Task: estimate the DD-r²SCAN result for Ir on Si's site in 4H-SiC (space group P63mc) (in its lowest form at each charge) (remark: not checked against measurements).
Answer: acceptor ionization energy (0/−) 2.51 eV, linear pressure coefficient of ε(0/-1) − E_VBM 6 meV/GPa and ∂(E_CBM − ε(0/-1))/∂P -3 meV/GPa

Q: What does r²SCAN+rVV10 give for a Hf atom (in Cl3Hf; bonded to 3 Cl, and to 2 O of the surface) of reacted HfCl4 (split into Cl3Hf (on Al and O) and Cl (on Al)) on pristine surface of amorphous Al2O3 (adsorption density 0.90 nm⁻²) (remark: one small patch, and a learned potential made the glass; other products may be lower)?
A: The shortest Hf-Cl bond distance is 2.30 angstrom, the d_max(Hf–Cl) is 2.51 angstrom, the smallest r(Hf–O) to a substrate atom is 1.98 angstrom, the max. Hf-O bond length (adsorbate-substrate) is 2.12 angstrom and the height along the surface normal, measured from the adsorbate-free slab's topmost heavy atom is 1.4 angstrom.

Task: estimate the rev-vdW-DF2 result for Sn vacancy in freestanding monolayer 1T-SnSe2 (remark: the same atoms are lower as another defect; such values missed their lab check).
Answer: acceptor ionization energy (0/−) 1.22 eV, trap depth E_c − E_t (0/−) -0.51 eV and vacuum-aligned ε(0/-1) -4.96 eV

Task: estimate the G0W0 from r²SCAN + r²SCAN relaxation energies result for C(Al) in rhombohedral LaAlO3 (space group R-3c, rhombohedral) (remark: r2SCAN misplaces the host's 4f levels; the host's gap may be too narrow; not converged with the cell's size; not checked against measurements).
Answer: trap level E_t − E_v (+/0) 4.46 eV and acceptor ionization energy (0/−) 4.51 eV

Task: estimate the optB88-vdW//rev-vdW-DF2 result for CH2C(O)CHCO adsorbed on the Co (0001) facet (remark: the same calculation in rev-vdW-DF2 missed its lab check).
Answer: E_form (ref. CH4(g), H2O(g), H2(g)) 4.66 eV

Task: estimate the harmonic transition-state theory on r²SCAN+rVV10//rev-vdW-DF2 result for CH3CH2CH2(a) → CH3CH2CH(a) + H(a) on the Pt(111) facet (remark: the same calculation in rev-vdW-DF2 missed its lab check on barriers).
Answer: log10 of the rate constant of the forward reaction in s⁻¹ at 200 °C 7.5, log10 of the rate constant of the forward reaction in s⁻¹ at 300 °C 8.4, log10 of the rate constant of the forward reaction in s⁻¹ at 400 °C 9.1 and log10 of the reverse rate constant in s⁻¹ at 300 °C, per site at unit coverages 6.0

Task: estimate the RPBE//r²SCAN+rVV10 result for the removal of one surface atom as Ni(g) on S adsorbed on clean NiAl(110), coverage 17.3 nm⁻² (0.92 nm^2 surface supercell) (remark: not checked against measurements; a rebuilt layer, which a real surface needn't reach; an upper bound; r2SCAN+rVV10's magnetism here may be an artefact).
Answer: removal energy at the easiest site found, with any ligands taken from the surface 4.10 eV

Q: What does scalar-relativistic MP2 give for an isolated pair of neutral P and I atoms (lowest electronic state found, relative to the separate atoms) (remark: not checked against measurements)?
A: The E_int at R = 1.6 Å is 11.67 eV, the E_int at R = 1.8 Å is 2.976 eV, the E_int at R = 2 Å is -0.714 eV and the E_int at R = 2.2 Å is -2.037 eV.

Task: estimate the scalar-relativistic LDA result for an isolated pair of neutral Zn atoms (lowest electronic state found, head-on collision, by centre-of-mass energy) (remark: not checked against measurements).
Answer: apsis of the collision at 1000 eV 0.554 angstrom and apsis of the collision at 3000 eV 0.389 angstrom

Q: What does ωB97X-D3(BJ) give for gaseous ZrH3Cl (name: chlorotrihydridozirconium)?
A: The Hirshfeld charge of the zirconium atom is 0.69 e, the charge on each hydrogen atom by Hirshfeld partitioning is -0.17 e and the Hirshfeld charge of the chlorine atom is -0.17 e.

Task: estimate the rev-vdW-DF2 with HSE06 band edges result for Au on Ti's site in anatase TiO2 (space group I41/amd) (with the pure elements as reservoirs) (remark: not checked against measurements).
Answer: midgap formation energy 11.17 eV and q minimizing the formation energy E_f(q) at E_F = E_g/2 above the VBM 1 e

Q: What does HSE06 ΔSCF give for an O atom (bonded to 1 H at 0.98 Å, 2 Al at 1.86 to 1.97 Å and 1 Zr at 2.69 Å; bonded to the added H; 1.2 Å into the amorphous Al2O3 from the interface) at interstitial H (charge +1; 1.5 Å into the amorphous Al2O3 from the interface) in a stack of amorphous Al2O3 with an orthorhombic Hf0.5Zr0.5O2(100) overlayer (remark: atoms' shifts narrowly missed their lab check; one small model of the interface; the alloy is an ordered stand-in; includes this model's interface dipole)?
A: The core-level O 1s binding-energy shift (relative to the mean line inside the orthorhombic Hf0.5Zr0.5O2 without the defect) is 2.73 eV.

Q: What does DD-r²SCAN + one-dimensional multiphonon theory with HSE06 coupling give for Rh(Ga) in InGaZnO4 (space group P2/m, monoclinic) (ordered cations, spin moment of 2 μB in the 0 charge state and 1 μB in the -1 charge state) (remark: other routes probably dominate; such values missed their lab check badly, and real capture can be far faster)?
A: The σ_n(T = 300 K) for direct multiphonon capture of an electron at a defect of charge 0 is 5.6e-18 cm².

Task: estimate the HSE06 ΔSCF result for a Zn atom (bonded to 4 O at 1.94 to 2.00 Å; 4.1 Å from the defect's centre; 3.1 Å into the amorphous InGaZnO4 from the interface) at a Ga vacancy with added H (charge -2; 2.9 Å into the amorphous InGaZnO4 from the interface) in a stack of amorphous InGaZnO4 with an amorphous SiO2 overlayer (remark: atoms' shifts narrowly missed their lab check; one small model of the interface; includes a wider rearrangement of the stack).
Answer: Zn 2p binding energy shift relative to the average inside the defect-free amorphous InGaZnO4 -0.48 eV

Q: What does r²SCAN+rVV10 give for the reaction Si-C + HF → Si-F + H-C of one molecule with one Si-C bond in amorphous hydrogenated silicon carbonitride (a-SiCN:H) containing 21 at.% hydrogen (Si46N32C26H28 model) (at one 1.88 Å bond picked as typical, with the attacked Si bonded to 4 C, and the leaving C to 1 H and 3 Si at angles of 92°, 113° and 137° to the bond, in the product) (remark: the glass is a bond-switching model)?
A: The Bader effective charge of the Si being attacked is 2.77 e, the net Bader charge on the departing C is -1.42 e, the net Bader charge on the reacting molecule's F is -0.89 e and the Bader charge on the transferred H atom is 0.11 e.

Task: estimate the r²SCAN on r²SCAN+rVV10 geometries result for a Cl atom (bonded to Ta of the surface) of reacted SiH2Cl2 (split into ClH2Si (on Ta) and Cl (on Ta)) on bare cubic TaN(100), distorted (coverage 0.65 per nm²) (remark: the thin slab distorts; the surface is metastable, as it has a lower form; other products may be lower).
Answer: initial-state Bader charge of Cl (no core hole) -0.67 e, Bader charge on core-ionised Cl, counting the hole's positive charge -0.01 e and adsorbate Bader electron gain in the core-hole state (overstates charge transfer) 0.41

Task: estimate the DFT (PBEsol) result for YNiIn2 (space group Cmcm, orthorhombic) (after r2SCAN structural relaxation, unit cell with a < c < b).
Answer: mean Fermi velocity v_F 5.04 ×10⁵ m/s

Task: estimate the transition-state theory on HSE06-D3(BJ)//r²SCAN+rVV10 result for the reaction O-H* + O-Si(OEt)3* → (O)2Si(OEt)2* + EtOH (later ligand exchange; following O-H* + Si(OEt)4 → O-Si(OEt)3* + EtOH; the grafted Si is bonded to one O of the surface) on amorphous SiO2 with 4.1 OH groups per square nanometer (periodic surface cell, 1.45 nm²) (remark: r2SCAN+rVV10 missed its lab check on barriers; one patch of a glass that a learned potential made).
Answer: lg(k/s⁻¹) at 100 °C -4.0, lg(k/s⁻¹) at 200 °C -0.7, lg(k/s⁻¹) at 300 °C 1.4 and lg(k/s⁻¹) at 400 °C 3.0

Q: What does rev-vdW-DF2//r²SCAN+rVV10 give for the reaction N-H* + HfCp2Cl2 → N-Hf(C5H5)2Cl* + HCl (HfCp2Cl2 = dichlorobis(cyclopentadienyl)hafnium) on AlN(0001) slab in which three of every four top aluminum atoms carry NH2 and the fourth carries NH3 (simulation cell cross-section 1.00 nm²) (remark: r2SCAN+rVV10 missed its lab check on barriers; a higher saddle may lie on the way; the polar slab has an unscreened field)?
A: The activation barrier relative to the adsorbed state is 1.85 eV and the apparent activation energy relative to the separated reactants is 1.21 eV.

Q: What does harmonic transition-state theory on RPBE//rev-vdW-DF2 give for the reaction SiH* → H* + Si* on Ni/Si-terminated NiSi(010) (axes b < a < c)?
A: The log10 of the rate constant of the forward reaction in s⁻¹ at 200 °C is 10.6, the log10 of the rate constant of the forward reaction in s⁻¹ at 300 °C is 10.9, the log10 of the rate constant of the forward reaction in s⁻¹ at 400 °C is 11.2 and the log10 of the reverse rate constant in s⁻¹ at 300 °C, per site at unit coverages is 10.6.

Task: estimate the HSE06 hybrid DFT result for an O vacancy with added N near the interface of amorphous HfO2 on amorphous InGaZn4O7 (2.7 Å into the amorphous InGaZn4O7 from interface 1) (remark: one site in one model; not checked against measurements).
Answer: binding energy of N relative to a free N atom (positive if bound), charge state +1 before and after binding 3.49 eV and binding energy of N relative to a free N atom (positive if bound), charge state 0 before and after binding 4.16 eV

Task: estimate the ωB97M(2)//PBE0-D3(BJ) result for gaseous TaMe2 (remark: a ground state's spin is unsure).
Answer: energy of the quartet relative to the doublet 8.9 kJ/mol

Q: What does HSE06 on r²SCAN geometries give for a Ga atom (bonded to 4 O at 1.83 to 1.87 Å) in amorphous Ga-Zn oxide (Ga:Zn = 2:1) (defect-free, quenched sample 2) (remark: such values missed their lab check; a learned potential made the glass)?
A: The C_Q (e²qQ/h) of ⁷¹Ga is 16.6 MHz.

Task: estimate the RPBE//r²SCAN+rVV10 result for the etch step (*Ge)SiCl3 + *Ge-Cl → *Ge-*Ge + SiCl4(g), where the two that stay were already bonded before the step (SiCl4 leaving, with a neighbour's Cl; once the site has reacted with 2 HCl) on (2×1)-reconstructed Si0.5Ge0.5(100) surface with each dimer atom terminated by one chlorine atom (four-coordinate Si site, Si-Cl = 2.03/2.03/2.04 Å and Si-Ge = 2.43 Å in the initial state, 2.43 Å bond dissociates, 1.22 nm² periodic cell) (remark: r2SCAN+rVV10 missed its lab check on desorption; a better way to the gas may need less; includes the strain of a crowded layer; may include the relief of strain in an etched pit; one random arrangement of the alloy).
Answer: desorption energy E_des of the volatile product -0.24 eV